With PBEsol on HSE06 geometries, we obtain for a V<sub>In</sub>-Se<sub>P</sub> pair in InP (charge -1, spin 1/2, about Cs symmetry, nucleus: P with 4 In at 2.56 to 2.57 Å, 4.05 Å from the atom with the most spin) a net spin on the atom (in its Voronoi cell) of 0.043 electrons.